Computed values

## a-Ga-Zn-O (cation ratio Ga:Zn = 1:5), O atom (bonded to 4 Zn at 1.91 to 2.04 Å), quenched, defect-free, sample ID 2
LAK on r2SCAN geometries results
remark: such values missed their lab check; a learned potential made the glass
quadrupole coupling C_Q of ¹⁷O: 1.97 MHz

## alpha-AlF₃
RPBE//rev-vdW-DF2 results
remark: not checked against measurements
harmonic free energy of formation at 200 °C (from solid Al and F2 gas at 1 bar): -3.029 eV/atom
harmonic free energy of formation at 300 °C (from solid Al and F2 gas at 1 bar): -2.963 eV/atom
harmonic free energy of formation at 400 °C (from solid Al and F2 gas at 1 bar): -2.897 eV/atom

## decomposition of adsorbed Ti(HCl)(NH₂)Cl₃ to adsorbed Ti(NH₂)Cl₃ and adsorbed HCl on N/Ti-terminated TiN(100)
optB88-vdW//rev-vdW-DF2 results
remark: the same calculation in rev-vdW-DF2 missed its lab check; freeing the products takes more than this barrier; only an estimate, as no saddle converged; a reactant or product has no intact minimum
activation barrier from the adsorbed reactant: 0.10 eV

## amorphous In-Ga-Zn oxide (In:Ga:Zn = 1:3:2), O atom (bonded to 1 Ga and 2 Zn; 2.44 Å from the defect) at interstitial H (charge -1; as H on metal; nearest metals Ga at 1.5 Å, Zn at 2.5 Å, In at 2.5 Å, Ga at 3.0 Å and Zn at 3.4 Å)
HSE06 on r2SCAN geometries results
remark: such values missed their lab check; a learned potential made the glass; usually not the lowest form at this charge
quadrupole coupling C_Q of ¹⁷O: 6.82 MHz

## perovskite CaTiO3, (111) film at -2% biaxial strain, space group P21/c
PBEsol results
remark: not checked against measurements
lowest zone-center optical phonon (20-atom cell, no LO-TO splitting): 89 cm-1
highest zone-center optical phonon (20-atom cell, no LO-TO splitting): 818 cm-1

## gas-phase reaction HfCp(OH)3 → HfCp(OH)2 + OH
a collision-limit estimate on r2SCAN-D4//PBE0-D3(BJ) results
remark: not checked against measurements
log10 of an upper bound on the high-pressure rate constant in s⁻¹ (200 °C): -38.2
log10 of an upper bound on the high-pressure rate constant in s⁻¹ (300 °C): -28.6
log10 of an upper bound on the high-pressure rate constant in s⁻¹ (400 °C): -21.8

## β-Si3N4(0001) with 6.0 OH and 6.0 NH per nm², reaction N-H* + Ru(EtCp)(NC4H4) → N-Ru(EtCp)* + pyrrole (Ru(EtCp)(NC4H4) = (ethylcyclopentadienyl)(pyrrolyl)ruthenium), 1.50 nm² cell
HSE06-D3(BJ)//r2SCAN+rVV10 results
remark: not checked against measurements; other bonds change too; the slab has a lower form
reaction energy (from the separated reactants to the adsorbed products): 0.20 eV
reaction energy (from the separated reactants to the separated products): 1.03 eV
desorption energy of the gaseous product: 0.83 eV

## TaC (space group Fm3̄m, No. 225), V(Ta)⁰ center
r2SCAN results
remark: not checked against measurements
formation energy (against bulk Ta): 3.47 eV

## bare (110) face of molybdenum, reaction nPrCOOH → C4H7O2* + H* (by C-H scission; nPrCOOH = butanoic acid), supercell area of 1.12 nm²
optB88-vdW//r2SCAN+rVV10 results
remark: not checked against measurements
reaction energy (from the separated reactants to the adsorbed products, with the surface annealed): -1.88 eV

## amorphous Al2O3 with 7.2 OH per nm², MoCl5 adsorbed on a full inhibitor layer of acetylacetone (enol) (bound by Hacac + OH* → C5H7O2* + H2O; 3.6 per nm²), 1.11 nm² cell
optB88-vdW//r2SCAN+rVV10 results
remark: not checked against measurements; one patch of a glass that a learned potential made; the adsorbed precursor is ionized, so this holds only at about one per cell; the slab has a lower form
molecular adsorption energy (negative if bound): -1.07 eV

## low-density amorphous InGaZnO₄ (5.53 g/cm³), Ga atom (bonded to 4 O and 1 H; to 5 O without the defect; 1.71 Å from the defect) at an O vacancy holding one H (charge -1; as H on metal; the missing O was bonded to 1 In, 1 Ga and 2 Zn; nearest metals Zn at 1.9 Å, Ga at 1.9 Å, In at 2.3 Å, Zn at 2.4 Å and Ga at 3.5 Å)
LAK on r2SCAN geometries results
remark: such values missed their lab check; a learned potential made the glass; it may ionize in a larger cell; metals trap two of the electrons, and in HSE06 such forms are almost never as stable as charge +1
quadrupole coupling C_Q of ⁷¹Ga: -11.5 MHz

## an O vacancy with added S near the interface of amorphous HfO2 on amorphous InGa3Zn2O8, 0.2 Å into the amorphous HfO2 from interface 1
HSE06 results
remark: one site in one model
net spin moment (charge state +2): 0.00 μB
length of the S atom's shortest bond, to O (charge state +2): 1.66 Å
intrinsic atomic orbital (IAO) charge of the S atom (charge state +2): 0.08 e